Computed values

formula & space group & system & functional & remark & result \\
\hline
pristine Mo(110) & - & surface Mo atom (bonded to 10 Mo, and to O and Cl of the adsorbate; 0.2 Å above the adsorbate-free surface's top heavy atom) beside intact adsorbed MoO2Cl2, coverage = 0.89/nm2 & PBEsol ΔSCF on r2SCAN+rVV10 geometries & its lab check passed, but had no case like this; partly dissociated, with a bond stretched by over 18%; at best metastable, as a reacted form is lower & Mo 3d5/2 core-level binding energy (CLBE, Fermi-level reference, aligned to one measured peak) 228.07 eV; binding energy offset of the molybdenum 3d5/2 photoemission peak from the substrate's own peak 0.18 eV \\
methyl-terminated amorphous SiO2 with residual OH (2.8 Si-CH3 and 1.4 OH per nm²), a model of SiOCH & - & reaction O-H* + TiBr4 → O-TiBr3* + HBr, 1.45 nm² periodic slab, gas held at 10 Pa & transition-state theory on HSE06-D3(BJ)//r2SCAN+rVV10 & r2SCAN+rVV10 missed its lab check on sticking probabilities; one patch of a glass that a learned potential made; the slab may have a lower form & log₁₀ of the net reaction rate per surface site (s⁻¹) at 150 °C, side reactions ignored 2.4; log₁₀ of the net reaction rate per surface site (s⁻¹) at 250 °C, side reactions ignored 1.8; log₁₀ of the net reaction rate per surface site (s⁻¹) at 350 °C, side reactions ignored 1.4; log₁₀ of the net reaction rate per surface site (s⁻¹) at 450 °C, side reactions ignored 1.1 \\
Zr5AlPb3 & P63/mcm, #193 & r2SCAN-optimized geometry & r2SCAN + spin-orbit coupling + Boltzmann transport with a constant relaxation time & the same calculation in r2SCAN missed its lab check on Hall coefficients for a constant mean free path; the mean Hall coefficient's sign depends on the scattering that is assumed; so anisotropic that a polycrystal's value can lie far from the mean & low-field Hall coefficient R0 for H ∥ a at T = 295 K -0.909 ×10⁻¹⁰ m³/C; initial slope dρ_H/dB of the ordinary Hall resistivity at 295 K for B ∥ c (negative if electron-like) 6.35 ×10⁻¹⁰ m³/C; orientationally averaged weak-field ordinary Hall coefficient at 295 K 1.51 ×10⁻¹⁰ m³/C \\
nitrided SiO2 on (001) silicon & - & Si atom (bonded to 3 O at 1.60 to 1.63 Å and 1 S at 2.10 Å; bonded to the added S; 2.2 Å into the amorphous SiO2 from the interface) at an N dangling bond (backed by two Si) with S in place of the N (charge 0; 2.1 Å into the amorphous SiO2 from the interface) in a stack & PBEsol ΔSCF on HSE06 geometries & atoms' shifts narrowly missed their lab check; one small model of the interface; the frozen core made Si's shifts 12% too large in test molecules; includes this model's interface dipole & Si 2p XPS chemical shift from the mean binding energy inside the defect-free silicon 3.20 eV; initial-state part of ΔEB(Si 2p) w.r.t. the mean EB of interior sites in the Si with the defect absent 1.53 eV; Si 2p BE shift due to core-hole screening, relative to the mean line inside the Si in the absence of the defect 1.67 eV \\
reaction Ir(C2H4)2(Cp)* + O* → Ir(cyclo[CCHCHCHCH])(C2H4)2* + OH* on Ir(111) & - & - & rev-vdW-DF2 & this method puts whole depositions too far uphill & reaction energy at infinite separation of the adsorbed species -2.45 eV \\
gaseous Ru(CO)4(NMe3)⁻ & - & doublet, in loosely held pieces, anion of: tetracarbonyl(trimethylamine)ruthenium & ωB97X-D3(BJ) & - & Ru Hirshfeld charge 0.06 e; Ru Hirshfeld spin population 0.33 \\
TiCl3 adsorbed on Si/Ti-terminated C54-TiSi2(131) (axes a < b < c) & - & - & rev-vdW-DF2 & this method missed its lab check on binding energies & ΔG_ads (harmonic approximation, 200 °C, 10 Pa) -3.01 eV; ΔG_ads (harmonic approximation, 300 °C, 10 Pa) -2.73 eV; ΔG_ads (harmonic approximation, 400 °C, 10 Pa) -2.46 eV \\
clean (100)-oriented TiN surface & - & reaction Ru(dmbd)(CO)3 → Ru(dmbd)(CO)2* + CO* (Ru(dmbd)(CO)3 = tricarbonyl(2,3-dimethylbutadiene)ruthenium) at a full inhibitor layer of acetylacetone (enol) (bound by Hacac → C5H7O2* + ½ H2; 3.4 per nm²), 1.78 nm² periodic slab, gas held at 10 Pa & transition-state theory on optB88-vdW//r2SCAN+rVV10 & not checked against measurements; from a constrained structure, not a true saddle; its electronic state is in doubt; with estimated vibrations & activation energy of the reaction from the adsorbed state, from the local Arrhenius slope at 250 °C 3.77 eV; lg(k/s⁻¹) for the reaction starting from the adsorbed state, 250 °C -24.5 \\
a 3-atom Pt cluster on monolayer h-BN & - & lowest form found, unreacted with the surface & DFT (PBEsol) & the same calculation in r2SCAN+rVV10 missed its lab check & island binding energy per atom with respect to well-separated adatoms (> 0 if bound) 1.39 eV; adatom detachment energy (one atom, final state an isolated adatom) 2.90 eV; formation energy per atom with respect to bulk metal 2.92 eV \\
WSi2 & I4/mmm & free-standing 1.17 nm thick (001) film, 9 atomic layers, both faces Si-terminated and cut 1.29 Å above the next W layer, 300 K, current along [110] & PBEsol on rescaled r2SCAN geometries & not checked against measurements & ballistic conductance per unit width 6.25 G₀/nm; Sharvin conductance per unit area 0.414 ×10¹⁵ S/m²; ballistic conductance per unit area relative to bulk 3.01; ratio of electrical conductivity to that of the bulk for a common constant relaxation time 1.80 \\
H interstitial in amorphous In2O3 & - & 180-atom cell, configuration 3 & HISS + transition-state theory with r2SCAN prefactors & a learned potential made the glass; the activation energy is too high, to judge by measurements; the highest saddle's energy is only estimated & Arrhenius activation energy of the defect diffusivity (q = +1, 100–400 °C) 1.37 eV; log₁₀(D₀ / cm² s⁻¹) for charge state +1, 100–400 °C -1.0 \\
a-InGaZnO4 obtained at a quenching rate of 270 K ps⁻¹ & - & Ga atom (bonded to 4 O; to 5 O without the defect; 3.19 Å from the defect) at interstitial H (charge -1; as H on metal; nearest metals Zn at 1.7 Å, In at 1.8 Å, Zn at 2.9 Å, Ga at 3.2 Å and In at 3.4 Å) & DFT (r2SCAN) & not checked against measurements; a learned potential made the glass; usually not the lowest form at this charge; includes a lasting rearrangement of the glass; without the cell's charged background, about 0.2 eV higher per unit of positive charge; with the core hole its sign may differ & initial-state Ga 1s core-level binding energy shift relative to the Ga average in the defect-free film 0.15 eV; Ga 1s binding energy shift in the initial-state approximation, relative to the same atom without the defect 0.30 eV \\